At the r²SCAN level, orthorhombic B₂O₃ in No. 43 shows a density of 1.92 g cm⁻³ and a cohesive energy of the solid of 6.67 eV per atom. As measured, B2O3 (amorphous, vitreous) has a density of 1.844 g/cm³ (298 K). As measured, B2O3 (phase not stated) has a cohesive energy of 3145.7 kJ/mol, or 6.5206 eV per atom (298 K, standard enthalpy of atomisation).
At the r2SCAN+rVV10 level, TiNbCu2Ga4 in I4/mmm shows a density of 7.92 g cm⁻³, a decomposition energy (negative if stable) of 6 meV/atom, a cohesive energy of the solid of 4.38 eV per atom and a density of states at the Fermi energy of 0.32 per eV per atom.